First-principles data

compound  space group  system  functional  remark  result
Ga5Al3Te3Se5  No. 156  under an applied pressure of 0.5 GPa  HSE06+D3  -  a-axis lattice constant 3.861 Å; c lattice constant 33.03 Å; density ρ 4.700 g/cm^3; ⟨dNN⟩ 2.494 Å; shortest Te–neighbor distance in the first coordination shell 2.605 Å; maximum first-shell bond length around tellurium 2.606 Å
CsRbNbCl4Br2  No. 119  uniaxially strained by +3% along [001], zero transverse strain  PBEsol  -  density of states N(E) averaged over approximately EF ± 0.2 eV 1.154 states/eV per atom; strain energy 1.211 meV/atom; uniaxial normal stress (compression negative) 0.508 GPa
Hg2Cu2S3Te  No. 8  -  r2SCAN  -  spectral reflectance at 589 nm 8.536 %; 589 nm refractive index 1.695; extinction coefficient κ (λ = 589 nm) 0.387; 193 nm refractive index 1.934; extinction coefficient κ (λ = 193 nm) 1.478
ScPd4ZnGa2  Immm  -  r2SCAN-L  doubtful: it includes the strain energy of another functional's geometry  total energy with respect to the P4/mmm configuration with 100% unlike-atom pairs 15.96 meV/atom
ZnTlGaSe2Te2  No. 5  -  HSE03  -  electron effective mass m* 0.19 m₀
W3Co2Al3  No. 189  (11-20)-plane biaxial strain: -1.2%  PBEsol  -  theoretical bandgap 0.00 eV
LaCuPb  No. 186  -  r2SCAN  -  volume per atom 25.5 Å^3/atom
Na12Li2Mn2O9  No. 147  -  PBE+U  -  maximum local spin moment 4.510 μ_B